First-principles data

Bi4SnTe7 [P-3m1] by HSE -> theoretical E_g 0.67 eV
BiAg2BrClF3 [#2] by HSE -> net magnetic moment μ 0.00 μB/atom
NbCuBa2O6 [#225] by r²SCAN -> ρ 6.68 g cm⁻³, decomposition energy (negative if stable) 39 meV/atom, E_coh per atom 5.68 eV/atom
ThY3Ge3 [#161], compare: mixture by RPBE -> bandgap computed using the RPBE functional 0.00 eV
Gd3Si6N11 [#100] by r²SCAN -> cell volume per atom 12.0 Å3/atom
Fe14Ca4O25 [#155], (11-23) slab by r2SCAN+U (remark: may be polar) -> surface energy 1.30 J/m²
Na2Pb2(SO4)3 [I213] by HSE -> theoretical E_g 5.98 eV
Cu3Mg5CoO9 [P-1], (010) surface by r²SCAN (remark: may be polar) -> surface energy 1.12 J/m²
ZrGa2Ge [Amm2], (119) surface by r²SCAN -> surface energy 1.30 J/m²
NbBiNa2O6 [#146] by r²SCAN -> shear modulus 36 GPa, E-modulus 93 GPa
rock-salt lead selenide, (210) slab by r²SCAN -> surface energy 0.30 J/m²
wolframite InTaO4 [P2/c] by HSE -> theoretical lowest direct bandgap 5.53 eV, theoretical E_g (with SOC) 5.33 eV, ρ 8.25 g cm⁻³, decomposition energy (negative if stable) -54 meV/atom
hcp zinc [#194], (0001) slab by r²SCAN -> WF 4.11 eV [experiment: work function = 4.26 eV ((0001) face, photoelectric)]
PrNaTe2 [#141] by r2SCAN+rVV10 (remark: 4f moments left out) -> net magnetic moment μ 0.00 μB/atom
GeVO4 [#63] by HSE -> ΔE_f -2.06 eV/atom
Ru4HgAg3O12 [#12], neutral V_O by r²SCAN -> ΔM_tot per vacancy 0.05 μB